We ran r2SCAN on Sn$_\text{Sb}$ (site 3 of 4) in InNa$_3$Sb$_2$ (space group P2$_1$/c) (1-in-16 replacement) and found that its a-axis lattice constant is 10.41 Å, its lattice constant b is 8.004 Å, its cell parameter along the c axis is 16.55 Å, its average of the 9 shortest interatomic distances from the doping site is 3.248 Å and its relative change in volume per atom is 0.280 %.
When Be$_2$MgS$_5$Zn$_2$ (space group R3m) is calculated with r2SCAN, the a-axis lattice constant is 3.695 Å and the cell parameter along the c axis is 45.89 Å.
We ran r2SCAN on Hf$_5$Ru$_4$V (space group P4/mmm) (remark: not the ground state; doubtful) and found that its a-axis lattice constant is 3.222 Å, its cell parameter along the c axis is 16.39 Å, its density ρ is 13.16 g/cm³, its ⟨d$_{NN}$⟩ is 2.796 Å and its shortest nearest-neighbor distance is 2.780 Å.
When Ir$_3$Pt (space group I4/mmm) is calculated with r2SCAN, the a-axis lattice constant is 3.861 Å, the cell parameter along the c axis is 7.754 Å, the density ρ is 22.17 g/cm³, the ⟨d$_{NN}$⟩ is 2.730 Å and the shortest nearest-neighbor distance is 2.730 Å.
We ran PBEsol on Co$_4$CrGa$_3$ (space group P4/mmm) and found that its a-axis lattice constant is 2.840 Å and its cell parameter along the c axis is 11.29 Å.
We ran r2SCAN on Ge$_\text{Ga}$ (site 3 of 3) in AlAsGa$_3$P$_3$ (space group Pmm2) (1-in-12 replacement) and found that its a-axis lattice constant is 3.908 Å, its lattice constant b is 3.907 Å, its cell parameter along the c axis is 11.02 Å, its average of the 4 shortest interatomic distances from the doping site is 2.455 Å and its relative change in volume per atom is 0.578 %.
When Pt5PdCu6 (space group P2/m) is calculated with PBEsol, the a-axis lattice constant is 4.461 Å, the lattice constant b is 5.477 Å and the cell parameter along the c axis is 6.518 Å.
We ran r2SCAN on Se$_\text{O}$ (site 1 of 2) in 9R-BaO$_3$Ru (space group R$\bar{3}$m) (1-in-18 replacement) and found that its a-axis lattice constant is 5.847 Å, its cell parameter along the c axis is 21.99 Å, its average of the 2 shortest interatomic distances from the doping site is 2.390 Å and its relative change in volume per atom is 6.121 %.
When Li$_\text{Au}$ (12-fold site) in AgAu$_4$Cu$_2$ (space group Pbam) (1-in-16 replacement) is calculated with r2SCAN, the a-axis lattice constant is 5.297 Å, the lattice constant b is 10.25 Å, the cell parameter along the c axis is 4.255 Å, the average of the 12 shortest interatomic distances from the doping site is 2.913 Å and the relative change in volume per atom is -0.688 %.
We ran r2SCAN on GeInLa$_3$ (space group Fmmm) and found that its a-axis lattice constant is 7.447 Å, its lattice constant b is 9.660 Å and its cell parameter along the c axis is 16.68 Å.
When Sb$_\text{As}$ in AsPb$_3$Zr$_5$ (space group P6$_3$/mcm) (1-in-4 replacement) is calculated with r2SCAN, the a-axis lattice constant is 8.791 Å, the cell parameter along the c axis is 6.043 Å, the average of the 8 shortest interatomic distances from the doping site is 2.883 Å and the relative change in volume per atom is 0.935 %.
We ran r2SCAN on P$_\text{Sn}$ (next to 2 Si and 2 Sn) in Ge$_8$SiSn$_3$ (space group Pmm2) (1-in-12 replacement) and found that its a-axis lattice constant is 4.124 Å, its lattice constant b is 4.161 Å, its cell parameter along the c axis is 17.64 Å, its average of the 4 shortest interatomic distances from the doping site is 2.494 Å and its relative change in volume per atom is -1.052 %.
When Hf$_\text{Zr}$ in Se$_4$TeZr (space group P2/m) (1-in-4 replacement) is calculated with r2SCAN+D3(BJ), the a-axis lattice constant is 6.137 Å, the lattice constant b is 3.849 Å, the cell parameter along the c axis is 6.804 Å, the average of the 6 shortest interatomic distances from the doping site is 2.679 Å and the relative change in volume per atom is -0.187 %.
When CuSbYb (space group P6$_3$/mmc) is calculated with r2SCAN, the a-axis lattice constant is 4.425 Å and the cell parameter along the c axis is 7.890 Å.
When Ga$_\text{Zn}$ (next to 10 Zn) in HfMgZn$_{11}$ (space group P$\bar{1}$) (1-in-22 replacement) is calculated with r2SCAN, the a-axis lattice constant is 5.330 Å, the lattice constant b is 6.562 Å, the cell parameter along the c axis is 6.691 Å, the average of the 10 shortest interatomic distances from the doping site is 2.695 Å and the relative change in volume per atom is 1.091 %.
We ran PBEsol on Ni5Ge (space group C2/m) and found that its a-axis lattice constant is 7.691 Å, its lattice constant b is 3.550 Å, its cell parameter along the c axis is 4.938 Å, its density ρ is 9.428 g/cm³, its ⟨d$_{NN}$⟩ is 2.442 Å and its average nearest-neighbor distance around Ge (CN = 12) is 2.483 Å.
When In$_8$Se (space group I4/mmm) is calculated with r2SCAN, the a-axis lattice constant is 11.53 Å, the cell parameter along the c axis is 3.582 Å, the density ρ is 6.954 g/cm³, the ⟨d$_{NN}$⟩ is 3.153 Å and the shortest nearest-neighbor distance is 3.082 Å.
We ran r2SCAN on Mn2NiAl3 (space group P4/mmm) and found that its a-axis lattice constant is 2.758 Å, its cell parameter along the c axis is 10.17 Å, its density ρ is 5.355 g/cm³, its ⟨d$_{NN}$⟩ is 2.557 Å and its shortest nearest-neighbor distance is 2.477 Å.
When Cu$_5$S$_4$ (space group I$\bar{4}$2m) is calculated with PBEsol, the a-axis lattice constant is 5.225 Å and the cell parameter along the c axis is 10.51 Å.
We ran r2SCAN on O$_\text{N}$ (site 2 of 3) in MoN$_4$Zn$_3$ (space group Pmn2$_1$) (1-in-16 replacement) and found that its a-axis lattice constant is 6.519 Å, its lattice constant b is 5.641 Å, its cell parameter along the c axis is 5.301 Å, its average of the 4 shortest interatomic distances from the doping site is 2.061 Å and its relative change in volume per atom is 0.296 %.
When Pt$_3$Se$_{10}$SnZr (space group P3m1) is calculated with r2SCAN+D3(BJ), the a-axis lattice constant is 3.754 Å and the cell parameter along the c axis is 28.08 Å.
When Se$_\text{S}$ (site 3 of 4) in Al$_4$BaS$_7$ (space group Pmn2$_1$) (1-in-14 replacement) is calculated with HSE06, the a-axis lattice constant is 15.04 Å, the lattice constant b is 6.266 Å, the cell parameter along the c axis is 5.944 Å, the average of the 2 shortest interatomic distances from the doping site is 2.355 Å and the relative change in volume per atom is 0.879 %.
We ran r2SCAN on Cd substituting for In (site 2 of 2) in NaScIn2Cl6 (space group R3) (1 in 8) and found that its a-axis lattice constant is 7.312 Å, its cell parameter along the c axis is 17.66 Å, its average of the 6 shortest interatomic distances from the doping site is 3.052 Å and its relative change in volume per atom is -0.553 %.
When C$_4$Ta$_2$TiW (space group I$\bar{4}$m2) is calculated with r2SCAN, the a-axis lattice constant is 4.407 Å, the cell parameter along the c axis is 8.784 Å, the density ρ is 12.49 g/cm³, the ⟨d$_{NN}$⟩ is 2.186 Å and the shortest nearest-neighbor distance is 2.171 Å.